Computed values

At the a mean-field microkinetic model on optB88-vdW//rev-vdW-DF2 (worse than guessing on published processes) level, thermal ALD of Ru on Ru(0001) using RuH<sub>2</sub>(PF<sub>3</sub>)<sub>4</sub> and O<sub>2</sub> (doses: 10 Pa for 2 s then 100 Pa for 10 s, with 5 s purges) (remark: this model missed its lab check; unlimited, CVD-like growth from an endless supply of gas, with solid RuO2 favoured) shows a net Ru growth per cycle (100 °C) of 0.62 atoms/nm² and a net Ru growth per cycle (300 °C) of 0.21 atoms/nm².